Calculated properties

* the reaction CH2C(CH2)N* → CH2C(CH)N* + H* on Al/Cu-terminated η2-CuAl(001) (axes b < c < a): optB88-vdW//rev-vdW-DF2 (remark: not checked against measurements; the surface itself rearranges) ΔE_rxn (species adsorbed separately) 1.06 eV
* FE PbZr₀.₅Ti₀.₅O₃ (tetragonal, P4mm, (001) orientation) between the O-terminated (101) faces of two IrO₂ electrodes shorted together, 11 cation planes thick, ending in PbO, ordered alloy, rutile IrO2 strained to fit the film, single domain, at the interface that the polarization points away from: r²SCAN+rVV10 (remark: not checked against measurements; the electrode is strained by up to 5.9%; an interface reacted; the film reconstructed here) film–electrode spacing, measured from the outermost cations to the first electrode plane 1.77 Å, buckling of the first electrode layer 0.29 Å, electrode Bader charge (half nearest the interface) -0.33 e/nm², average Bader charge of the film's outermost O atoms -1.04 e, furthest extent of the film's oxygen beyond its last cation layer towards the electrode 0.88 Å
* amorphous In-Ga-Zn oxide (In:Ga:Zn = 5:1:3), O atom (bonded to 3 In and 1 Ga at 1.88 to 2.42 Å), defect-free, quenched sample 5: LAK on r²SCAN geometries (remark: such values missed their lab check; a learned potential made the glass) electric quadrupole coupling constant C_Q of the O-17 nucleus 2.60 MHz
* germanium-doped R3m InGaZnO₄ with a dopant concentration of 3.1×10²¹ cm⁻³ (25% of the zinc sites), crystal with separate Ga and Zn layers, neutral dopants in a periodic supercell, undoped r2SCAN lattice parameters, C_s site symmetry, without SOC: r2SCAN (remark: not checked against measurements; the host is distorted throughout the cell; the valence band edge is ill-defined) ΔE on doping of the lowest split VBM level -1.237 eV, spectral weight of the lowest sublevel of the split valence band edge 9 %, doping shift ΔE_v of the second-lowest-energy component of the split VB edge -0.403 eV, spectral weight (SW) of the second lowest of the levels split from the top of the valence band 12 %, doping-induced shift of the third-lowest level into which the valence band edge splits 0.020 eV, spectral weight of the third-lowest split valence-band-edge level 10 %
* atomic C on the Si/Ti-terminated C54-TiSi2(131) surface, axes chosen so that a < b < c, 1.4 carbon atoms per square nanometre, energetically most favourable site: r²SCAN+rVV10 on rescaled rev-vdW-DF2 geometries (remark: the same calculation in rev-vdW-DF2 missed its lab check on pure metals) energy change for decomposition of gaseous CH₄ into adsorbed C and 2 H₂(g) (negative if energy is released) 1.84 eV
* Si₀.₅Ge₀.₅(100) with coadsorbed OH (on every dimer Si) and H (on every dimer Ge) in an alternating-side pattern along the row, etch step (*GeH)(*Si)2Si(OH) + HF(g) + H2O(g) → (*GeH)(*Si)SiF(OH) + *SiH + H2O(g) (HF breaking the Si-Si back bond, with H2O as the proton's relay), central Si, starting bonds to O/Si/Si/Ge = 1.66/2.35/2.36/2.47 Å, dissociation of the 2.35 Å bond, 1.22 nm² per cell: transition-state theory on RPBE//r²SCAN+rVV10 (remark: r2SCAN+rVV10 missed its lab check on barriers; one random arrangement of the alloy; other bonds change too) log10 of the rate constant in s⁻¹ for reaction from the adsorbed state at 25 °C -15.1, log10 of the rate constant in s⁻¹ for reaction from the adsorbed state at 250 °C -2.9, log10 of the rate constant in s⁻¹ for reaction from the adsorbed state at 600 °C 3.6
* gaseous Rh(CH3O)2Cl: ωB97M-V//ωB97X-D3(BJ) spin-state energy of the triplet with respect to the singlet 21.1 kJ/mol
* rearranged amorphous SiO₂ with F, one impact of a neutral 5 eV O atom, incidence ⊥ surface, F 0.56 Å off the incident axis at depth 1.4 Å, Si 0.92 Å off it at depth 2.3 Å, slab T = 0 K, depth from the top host atom (+ below, − above): r²SCAN molecular dynamics (remark: the total energy wasn't well conserved; one trajectory, not a mean; a learned potential made the glass) kinetic energy of the impinging particle at a simulation time of 72.8 fs 0.21 eV, kinetic energy of the impinging particle at a simulation time of 88.6 fs 0.62 eV, kinetic energy of the impinging particle at a simulation time of 114.9 fs 0.43 eV, kinetic energy of the impinging particle at a simulation time of 139.1 fs 0.58 eV, kinetic energy of the impinging particle at a simulation time of 220.1 fs 0.22 eV, kinetic energy of the impinging particle at a simulation time of 261.8 fs 0.22 eV
* non-crystalline In–Ga–Zn oxide with [In]:[Ga]:[Zn] = 3:2:1, O atom (neighbours Zn at 1.91 Å (which has 4 O), In at 2.16 Å (5 O), In at 2.24 Å (6 O), In at 2.33 Å (6 O)), non-defective cell, melt-quench realization 2, spectrum broadened by 1 eV, photon energies calibrated using the experimental ZnO peak: r²SCAN with a full core hole (remark: not checked against measurements; a learned potential made the glass) O K-edge absorption cross section at the 1st of 3 peaks 1.27 Mb, X-ray absorption cross-section σ at the 2nd of 3 O K-edge peaks 0.85 Mb, O K-edge XANES peak cross-section (peak 3 of 3) 0.45 Mb
* a-GeSe₂, reaction Se-Se + HCl → Se-Cl + H-Se of one molecule with one Se-Se bond, at one 2.4 Å bond picked for a low transition state, with the attacked Se bonded to 1 Ge and 1 Se, and the leaving Se to 1 Ge and 1 Se at an angle of 94° to the bond: r²SCAN on r²SCAN+rVV10 geometries (remark: the same calculation in r2SCAN+rVV10 missed its lab check on reaction energies; a learned potential made the glass) net reaction energy E_rxn (reference: molecule in vacuum and empty glass matrix, negative values favorable) 0.99 eV
* formation of CH₃* and OH* from CH₃OH* on rhodium (211) precovered with CO at an areal density of 9.4 × 10¹⁴ cm⁻², lateral cell area: 1.07 nm²: optB88-vdW//rev-vdW-DF2 (remark: the same calculation in rev-vdW-DF2 missed its lab check on clean surfaces' barriers; the layer rearranges into a higher form than its reference, and a lower one may exist) reverse activation barrier from the separately adsorbed products 1.60 eV
* Ta2AlC (space group P63/mmc), Nb migration by the vacancy mechanism, on Al's site, paired with a vacancy of Al: r2SCAN (remark: not checked against measurements) vacancy–solute binding energy, positive for attraction -0.07 eV
* reaction SiCH3* + H* → CH4* + Si* on Sc/Si-terminated ScSi(010) (axes c < a < b): r²SCAN+rVV10//rev-vdW-DF2 (remark: the same calculation in rev-vdW-DF2 missed its lab check; only an estimate, as no saddle converged) activation energy E_a (reference: reactants adsorbed separately) 1.08 eV
* reaction Ru(acac)3(g) + 2 CH3OH(g) → Ru(s) + Hacac(g) + 9/2 CH3CHO(g) + 3/2 CH2CO(g), Hacac: acetylacetone (enol), acac: acetylacetonate: optB88-vdW//rev-vdW-DF2 (remark: this method missed its lab check, putting depositions too far uphill) reaction energy (electronic) 3.37 eV, reaction Gibbs energy at 200 °C with all gaseous species at partial pressures of 1 bar -0.61 eV, reaction Gibbs energy at 300 °C with all gaseous species at partial pressures of 1 bar -1.33 eV, reaction Gibbs energy at 400 °C with all gaseous species at partial pressures of 1 bar -2.04 eV
* crystalline ZnSe (F-43m) containing 6.25 N_Se impurities per hundred Se sites (1.4×10²¹ cm⁻³), neutral dopants on a regular lattice, r2SCAN cell of the dopant-free crystal, SOC off: TASK on r²SCAN geometries (remark: not checked against measurements) calculated bandgap of the undoped material 2.808 eV
* gas-phase reaction HfBr(OMe)3 → Hf(OMe)3 + Br: PBE0-D3(BJ) (remark: not checked against measurements) reaction entropy at 298 K and 1 bar 152 J/(mol K)
* cubic BN (F-43m) with S on 3.12% of the N sites (2.7×10²¹ cm⁻³), periodic array of neutral dopants, at the undoped r2SCAN lattice, no spin-orbit coupling: r2SCAN (remark: not checked against measurements) electron–dopant coupling strength (RMS matrix element × cell volume, Δk = 1.74 Å⁻¹, 0.00 eV from the CB edge) 10 eV Å³
* amorphous gallium zinc oxide with an atomic Ga:Zn ratio of 1:2, O atom (neighbours Ga at 1.85 Å (which has 4 O), Ga at 1.92 Å (4 O), Ga at 2.00 Å (4 O); 2.51 Å from the defect) at interstitial H (charge -1; as H on metal; nearest metals Zn at 1.7 Å, Ga at 1.8 Å, Ga at 2.7 Å, Zn at 2.8 Å and Zn at 3.0 Å): LAK on r²SCAN geometries (remark: such values missed their lab check; a learned potential made the glass; usually not the lowest form at this charge; includes a lasting rearrangement of the glass) electric quadrupole coupling constant C_Q of the O-17 nucleus 5.17 MHz, quadrupole asymmetry parameter η 0.21
* oxygen interstitial (O_i) in amorphous Ga-Zn oxide with Ga:Zn = 1:1, site hosting a peroxide anion at net defect charge 0, cation–O distances 1.93 Å (Ga) and 2.02 Å (Zn) for one atom, 1.96 and 1.96 Å (both Zn) for the other: HSE06 (remark: a learned potential made the glass; not checked against measurements, and a related check on crystals missed; a single hole may be bound too weakly; one site in one model; may include the glass's own relaxation) effective U of the defect -0.39 eV
* one Cs atom on a free-standing octahedral (1T) HfSe₂ monolayer missing one Se atom from the upper face and a nearest Se atom from the lower face, adsorption site, 46-atom periodic sheet: r²SCAN+rVV10 (remark: the spin state depends on the k-mesh) absolute HOMO level on the vacuum scale, atom side -3.93 eV, energy of the lowest unoccupied state referenced to the atom-side vacuum level -3.81 eV
* Zn₂SnO₄ (space group P4₁22, #91), Gd_Sn: DD-RSH-CAM (remark: a charge may not be stable; the host's gap may be too wide; this method missed its lab check; 4f levels left out) transition level ε(0/-) measured from the VBM 1.90 eV, transition level ε(0/-) measured down from the CBM 2.88 eV
* clean Si(001)-(2×1) surface, ε_xx = ε_yy = +3.0%, reaction C (second layer) + Si (top layer) → C (top layer) + Si (second layer) (direct exchange between the top two layers; the two bonded atoms swap places directly, with no adatom or vacancy to help), lateral cell area of 2.51 nm²: HSE06-D3(BJ)//r²SCAN+rVV10 (remark: not checked against measurements; a bare dimer is flat rather than buckled in some state; a structure isn't fully relaxed; its electronic state is in doubt; on this stretched face a flat dimer may be lower; the path was followed in a higher electronic state; the reference surface relaxed to a lower form; the surface rearranged as it relaxed) forward reaction barrier, E_a,fwd 1.37 eV
* amorphous gallium zinc oxide with an atomic Ga:Zn ratio of 2:1, Zn atom (bonded to 4 O; 3.25 Å from the defect) at interstitial H (charge -1; as a hydroxyl; nearest metals Zn at 2.4 Å, Ga at 2.4 Å, Ga at 2.4 Å, Zn at 2.5 Å and Ga at 2.6 Å): LAK on r²SCAN geometries (remark: such values missed their lab check; a learned potential made the glass; metals trap two of the electrons; includes a lasting rearrangement of the glass) zinc-67 quadrupolar coupling C_Q -27.1 MHz
* HfO2, recoiling Hf atom, monoclinic baddeleyite structure, axes a < b < c, β = 99°, bonded to 7 O, 192-atom cell at 0 K, kicked along [-1 0.71 -0.52], 22° from pointing at a bonded neighbour, on a line that passes 0.8 Å from the O atom 4.9 Å ahead: r²SCAN molecular dynamics (remark: not checked against measurements) stored defect energy after relaxation (32.6 eV PKA) 4.94 eV, stored defect energy after relaxation (35.7 eV PKA) 4.94 eV
* AlN(101̄0) with NH₂ and H coadsorbed one per site on all first-layer Al and N atoms respectively, band of the symmetric N-H stretch of hydrogen-bonded NH2 bonded to Al (one mode per cell) at the reacting site before the step N-H* + N-Hf(NH2)3* → (N)2Hf(NH2)2* + NH3 (earlier: HfCl4 binds at N-H and loses Cl as HCl, then NH3 replaces the grafted group's Cl with NH2, releasing HCl (three times)), A_cell = 0.9 nm²: PBEsol (remark: another conformer than in r2SCAN+rVV10) harm. freq. 3229 cm⁻¹
* RuSi (space group Pm3̄m, #221), vacancy-mediated Na diffusion, substitutional on the Ru site, paired with V_Ru: optB86b-vdW on r²SCAN geometries (remark: the same calculation in r2SCAN missed its lab check; an upper bound; sensitive to the numerical settings) diffusion activation energy at constant vacancy concentration 3.29 eV
* clean Ge(001)-2×1, reaction GeH3C4H9(g) → GeH2C4H9* + H* (dissociative adsorption) at neighbouring atoms of two dimers in one row (bare Ge and bare Ge), 2.56 nm² cell: r²SCAN+rVV10 (remark: a state with two lone dangling bonds may have a lower, spin-polarized form) zero-point vibrational energy (ZPVE) correction to the reaction energy of the product relative to the separated reactants 0.00 eV
* bulk Al2O3 (space group R-3c), etch reaction 1/2 Al2O3(s) + 3 HCl(g) + 2 PEt3(g) → AlCl3(PEt3)2(g) + 1.5 H2O(g): RPBE//r²SCAN+rVV10 (remark: only r2SCAN+rVV10 has a lab check's verdict) overall reaction energy per removed atom -0.81 eV
* amorphous InGaZnO₄ surface at a coverage of 6.9 OH per nm², surface Zn atom (bonded to 3 O, and to O of the adsorbate; 0.8 Å below the adsorbate-free surface's top heavy atom) beside the adsorbed product of the step O-Sn(OMe)3* + H2O → O-Sn(OH)(OMe)2* + MeOH (earlier: Sn(OMe)4 monomer binds at O-H and loses OMe as MeOH), surface coverage 0.86 nm⁻²: HSE06 ΔSCF on r²SCAN+rVV10 geometries (remark: its lab check passed, but had no case like this; one small patch, and a learned potential made the glass; the surface is metastable, as it has a lower form; the product may have lower forms) Zn 2p3/2 relative binding energy (substrate line set to zero) 0.56 eV
* bare Ir(111), reaction SiMe3(NMe2) → SiMe3* + NMe2* (dissociative adsorption), 1.02 nm² cell: r²SCAN+rVV10 (remark: not checked against measurements; a structure isn't fully relaxed) binding energy before reaction (negative if bound) -1.42 eV, energy change on going from the separated reactants to the product -1.30 eV
* cubic diamond (C), (O_C + V_C) complex, total magnetization (μB): 2 for q = 0, 3 for q = -1: DD-r²SCAN (remark: the spin is unsure; such values missed their lab check) luminescence band width at 0 K for capture of a hole by the defect with charge -1 0.29 eV
* thermal atomic layer deposition of Ti₅Si₃ from TiF₄ followed by Si₂H₆ on the mixed Si/Ti-terminated Ti₅Si₃(0001) surface, doses: 10 Pa for 2 s then 100 Pa for 10 s, with 5 s purges: a mean-field microkinetic model on RPBE//rev-vdW-DF2 (worse than guessing on published processes) (remark: this model missed its lab check; some by-products' volatility is assumed; self-limited growth, off the film's composition) net number of Si atoms deposited per unit area per cycle at 100 °C 1.0 atoms/nm², net number of Ti atoms deposited per unit area per cycle at 100 °C 0.51 atoms/nm², net number of Si atoms deposited per unit area per cycle at 200 °C 2.9 atoms/nm², net number of Ti atoms deposited per unit area per cycle at 200 °C 1.4 atoms/nm², net number of Si atoms deposited per unit area per cycle at 300 °C 1.1 atoms/nm², net number of Ti atoms deposited per unit area per cycle at 300 °C 0.55 atoms/nm²